DFT results

We ran HSE06 ΔSCF on an O atom (bonded to 4 Ga at 1.82 to 2.18 Å; 2.3 Å into the β-Ga2O3 from the interface) in a stack of amorphous SiO$_2$ film on a β-Ga$_2$O$_3$(010) substrate (remark: atoms' shifts narrowly missed their lab check; one small model of the interface) and found that its O 1s binding energy shift with respect to the average peak position within the β-Ga$_2$O$_3$ is 0.10 eV.
We ran r²SCAN ΔSCF on an O atom (neighbours Ga at 1.86 Å (which has 4 O), Zn at 1.98 Å (4 O), Zn at 2.24 Å (4 O), In at 2.25 Å (5 O); 2.43 Å from the defect) at an O vacancy (charge +2; the missing O was bonded to 2 In, 1 Ga and 1 Zn; nearest metals Ga at 2.1 Å, In at 2.4 Å, Zn at 2.6 Å, In at 2.8 Å and Zn at 3.2 Å) in InGaZnO$_4$ in the amorphous phase (remark: not checked against measurements; a learned potential made the glass; includes a lasting rearrangement of the glass; without the cell's charged background, about 0.2 eV higher per unit of positive charge) and found that its O 1s binding energy relative to the average for oxygen in the defect-free film is 0.65 eV.
We ran HSE06 ΔSCF on an O atom (bonded to 1 H at 0.98 Å and 2 Si at 1.76 Å; 4.2 Å from the defect's centre; 4.3 Å into the amorphous SiO2 from the interface at the Si face (0001) of 4H-SiC) at an O vacancy (charge +2; 3.8 Å into the amorphous SiO2 from the interface at the C face (000-1) of 4H-SiC) in a stack of SiO$_2$/4H-SiC (polar faces) (remark: atoms' shifts narrowly missed their lab check; one small model of the interface; atoms move off their sites; not converged with the cell's size) and found that its O 1s CLS vs. mean BE inside defect-free a-SiO$_2$ is 3.92 eV.
We ran r²SCAN ΔSCF on HSE06 geometries on an O atom (bonded to 1 Si at 1.61 Å and 2 La at 2.59 to 2.63 Å; 0.6 Å into the amorphous La2O3 from the interface) in a stack of amorphous La2O3 on amorphous SiO2 (remark: atoms' shifts narrowly missed their lab check; one small model of the interface) and found that its O 1s BE shift (reference: mean peak position inside the amorphous La$_2$O$_3$ film) is 1.65 eV.
When an O atom (bonded to 3 Rh of the surface) of reacted H2O2 (split into O (on Rh) and H2O (on Rh)) on bare Rh(111) surface (1.01 nm⁻² coverage) is calculated with RPBE ΔSCF on r²SCAN+rVV10 geometries (remark: not checked against measurements; other products may be lower), the shift in oxygen 1s binding energy from that of oxygen bonded to hydrogen and oxygen in H$_2$O$_2$ vapour, once the work function of the surface without the adsorbate is added is -5.72 eV.
We ran PBEsol ΔSCF on r²SCAN geometries on the oxygen–sulfur complex ($\mathrm{O_{i}}$–$\mathrm{S_{Si}}$) in silicon (charge 0, atom: O with 2 Si at 1.65 to 1.70 Å, part of the defect) (remark: such values missed their lab check; one k-point can split like atoms by about 0.3 eV) and found that its O 1s binding energy minus that of interstitial oxygen in charge state 0 is -0.17 eV.
When zinc replacing yttrium ($\mathrm{Zn_{Y}}$) in bixbyite yttrium oxide (charge -1, on the Y site with 6 O at 2.28 Å, atom: O with 3 Y at 2.22 to 2.29 Å and 1 Zn at 2.27 Å, 2.3 Å from the defect) is calculated with HSE06 ΔSCF on r²SCAN geometries (remark: such values missed their lab check), the O 1s core-level shift relative to the perfect crystal is -0.66 eV.
We ran r²SCAN ΔSCF on r²SCAN+rVV10 geometries on an O atom (in C3H7O; bonded to C, and to Si of the surface) of reacted acetone (turned into C3H7O (with H from the slab, on Si)) on Si$_{0.5}$Ge$_{0.5}$(100)-(2×1) with the dangling bond of every dimer atom saturated by one H (0.82 nm⁻² coverage) (remark: not checked against measurements; one random arrangement of the alloy; other products may be lower) and found that its core-level O 1s binding-energy shift (relative to O bonded to C in gaseous acetone) is -1.68 eV, its initial-state part of the O 1s shift (relative to O bonded to C in gaseous acetone) is 0.69 eV and its final-state (screening) part of the O 1s shift (relative to O bonded to C in gaseous acetone) is -2.37 eV.
When arsenic replacing oxygen ($\mathrm{As_{O}}$) in alpha-quartz silica (charge +1, atom: O with 2 Si at 1.66 to 1.67 Å, 2.6 Å from the defect) is calculated with HSE06 ΔSCF on r²SCAN geometries (remark: such values missed their lab check; the ground state's spin is unsure), the O 1s core-level shift relative to the perfect crystal is 1.10 eV.
When an O atom (neighbours Ga at 1.92 Å (which has 4 O), Ga at 1.93 Å (6 O), In at 2.23 Å (4 O), In at 2.62 Å (7 O); 2.34 Å from the defect) at an O vacancy (charge 0; the missing O was bonded to 2 In and 1 Ga; nearest metals In at 1.5 Å, In at 1.8 Å, Ga at 1.9 Å, Ga at 3.5 Å and In at 3.6 Å) in amorphous In-Ga oxide (In:Ga = 2:1) is calculated with r²SCAN ΔSCF (remark: not checked against measurements; a learned potential made the glass), the O 1s binding energy relative to the average for oxygen in the defect-free film is -0.26 eV.
We ran r²SCAN ΔSCF on HSE06 geometries on an O atom (bonded to 2 Si at 1.61 to 1.69 Å with an angle of 134°; 3.5 Å from the defect's centre; 0.9 Å into the amorphous SiO2 from the Si/SiO2 interface at the channel's lower face) at a Si dangling bond (backed by three Si) (charge -1; 0.4 Å into the Si from the Si/SiO2 interface at the channel's lower face) in a stack of HfO$_2$/SiO$_2$ (La-doped) on Si(001) (remark: atoms' shifts narrowly missed their lab check; one small model of the interface) and found that its O 1s core-level shift (CLS) referenced to the mean binding energy within the a-SiO$_2$ on the channel's upper side in the absence of the defect is -1.35 eV.
We ran HSE06 ΔSCF on r²SCAN geometries on an O atom (of a hydroxyl; neighbours Zn at 2.07 Å (which has 4 O), In at 2.19 Å (6 O), In at 2.29 Å (6 O); H at 0.987 Å; 0.99 Å from the defect) at interstitial H (charge -1; as a hydroxyl; nearest metals Zn at 2.4 Å, Zn at 2.4 Å, In at 2.7 Å, In at 2.7 Å and Ga at 2.7 Å) in a-In–Ga–Zn–O with cation ratio In:Ga:Zn = 5:1:3 (remark: a learned potential made the glass; it may ionize in a larger cell; metals trap two of the electrons, and in HSE06 such forms are almost never as stable as charge +1; without the cell's charged background, about 0.2 eV higher per unit of positive charge) and found that its O 1s binding energy relative to the average for oxygen in the defect-free film is 1.94 eV.
We ran r²SCAN ΔSCF on HSE06 geometries on an O atom (bonded to 2 Ga at 1.87 to 1.94 Å and 2 Zn at 2.09 to 2.21 Å; 5.1 Å into the amorphous InGaZn4O7 from the interface) in a stack of amorphous InGaZn$_4$O$_7$ capped with amorphous HfO$_2$ (remark: atoms' shifts narrowly missed their lab check; one small model of the interface) and found that its O 1s BE shift (reference: mean peak position inside the amorphous InGaZn$_4$O$_7$ film) is 1.12 eV.
When interstitial Ru in alpha-Al2O3 (R-3c) (charge +2, atom: O with 4 Al at 1.89 to 2.07 Å and 1 Ru at 2.05 Å, 2.0 Å from the defect) is calculated with r²SCAN ΔSCF (remark: such values missed their lab check), the O 1s core-level shift relative to the perfect crystal is 1.22 eV, the O 1s BE shift due to initial-state effects, relative to the perfect lattice is 1.73 eV and the screening contribution to the O 1s binding-energy shift with respect to the pristine crystal is -0.51 eV.
When an O atom (neighbours Ga at 1.92 Å (which has 4 O), In at 2.12 Å (5 O), In at 2.15 Å (5 O); 2.53 Å from the defect) at an O vacancy (charge 0; the missing O was bonded to 3 Ga; nearest metals Ga at 1.5 Å, Ga at 1.7 Å, Ga at 2.5 Å, In at 3.0 Å and Ga at 3.3 Å) in amorphous In-Ga oxide (In:Ga = 1:1) is calculated with HSE06 ΔSCF on r²SCAN geometries (remark: not checked against measurements; a learned potential made the glass), the O 1s binding energy relative to the average for oxygen in the defect-free film is -0.31 eV.
We ran r²SCAN ΔSCF on HSE06 geometries on an O atom (bonded to 2 Si at 1.64 Å with an angle of 130°; 3.6 Å from the defect's centre; 1.2 Å into the amorphous SiO2 from the interface) at a Si dangling bond (backed by three Si, a model of the Pb1 centre) (charge 0; spin moment 1 μB; 0.8 Å into the Si from the interface) in a stack of SiO$_2$/Si(001) stack (structure 4) (remark: atoms' shifts narrowly missed their lab check; one small model of the interface; the mean of any spin-split line) and found that its O 1s core-level shift (CLS) referenced to the same atom in the defect-free cell is -0.02 eV.